crystal  space group  measured  method  remark  result
orthorhombic Sc6Fe2Tl  Immm, no. 71  -  r2SCAN  -  max. atomic moment 2.20 μB; μ_0M_s 0.07 T; absolute value of the spin polarization at E_F 6 %; energy change from FM to the most stable non-FM ordering 17 meV per magnetic atom
hexagonal Fe7C3  P63mc, no. 186  -  r2SCAN  -  max. atomic moment 2.41 μB; μ_0M_s 1.90 T; absolute value of the spin polarization at E_F 51 %; energy change from FM to the most stable non-FM ordering 63 meV per magnetic atom
orthorhombic Gd3YV4O16  C222, no. 21  -  r2SCAN+U  the magnetic order is undecided  max. atomic moment 6.88 μB; μ_0M_s 0.25 T; energy change from FM to the most stable non-FM ordering -1 meV per magnetic atom
tetragonal Fe5Al6  I4/mmm, no. 139  -  r2SCAN  -  max. atomic moment 2.23 μB; μ_0M_s 0.00 T; absolute value of the spin polarization at E_F 0.00 %; energy change from FM to the most stable non-FM ordering -62 meV per magnetic atom
orthorhombic Sc3Fe2Si3  Cmcm, no. 63  -  r2SCAN  -  max. atomic moment 1.81 μB; μ_0M_s 0.00 T; absolute value of the spin polarization at E_F 0.00 %; energy change from FM to the most stable non-FM ordering -85 meV per magnetic atom
tetragonal Pt2NiGe  P4/mmm, no. 123  -  r2SCAN  -  max. atomic moment 0.58 μB; μ_0M_s 0.00 T; absolute value of the spin polarization at E_F 0.00 %; energy change from FM to the most stable non-FM ordering -24 meV per magnetic atom
LiV4O10  Pm  -  r2SCAN+U  -  max. atomic moment 0.64 μB; μ_0M_s 0.00 T; energy change from FM to the most stable non-FM ordering -18 meV per magnetic atom
tetragonal Ti5Se4  I4/m, no. 87  -  r2SCAN  the magnetic order is undecided  max. atomic moment 0.64 μB; μ_0M_s 0.00 T; absolute value of the spin polarization at E_F 0.00 %; energy change from FM to the most stable non-FM ordering -4 meV per magnetic atom
tetragonal Li2VF6  P42/mnm, no. 136  -  r2SCAN  the magnetic order is undecided  max. atomic moment 0.77 μB; μ_0M_s 0.13 T; energy change from FM to the most stable non-FM ordering 0.0 meV per magnetic atom
cubic SrMnO3  -  ordered moment 2.6 μB (cubic, for Mn, 77 K)  r2SCAN  -  max. atomic moment 2.39 μB; μ_0M_s 0.00 T; energy change from FM to the most stable non-FM ordering -107 meV per magnetic atom
triclinic Nd4NiMn3O12  P-1, no. 2  -  r2SCAN+U  4f moments left out  max. atomic moment 3.36 μB; μ_0M_s 0.65 T; energy change from FM to the most stable non-FM ordering 16 meV per magnetic atom
tetragonal CoNiPt2  P4/mmm, no. 123  -  r2SCAN  -  max. atomic moment 2.22 μB; μ_0M_s 0.83 T; absolute value of the spin polarization at E_F 59 %; energy change from FM to the most stable non-FM ordering 45 meV per magnetic atom
tetragonal SmFe2Ge2  I4/mmm, no. 139  -  r2SCAN  4f moments left out  max. atomic moment 2.79 μB; μ_0M_s 0.72 T; absolute value of the spin polarization at E_F 14 %; energy change from FM to the most stable non-FM ordering 27 meV per magnetic atom
tetragonal CeZrSb  I4/mmm, no. 139  -  r2SCAN  -  max. atomic moment 1.22 μB; μ_0M_s 0.00 T; absolute value of the spin polarization at E_F 0.00 %; energy change from FM to the most stable non-FM ordering -9 meV per magnetic atom
tetragonal Mg2VO4  I41/amd, no. 141  -  HSE06  the magnetic order is undecided  max. atomic moment 0.75 μB; μ_0M_s 0.16 T; energy change from FM to the most stable non-FM ordering 0.0 meV per magnetic atom
monoclinic NdFeGe2  P21/m, no. 11  -  r2SCAN  4f moments left out  max. atomic moment 2.02 μB; μ_0M_s 0.00 T; absolute value of the spin polarization at E_F 0.00 %; energy change from FM to the most stable non-FM ordering -60 meV per magnetic atom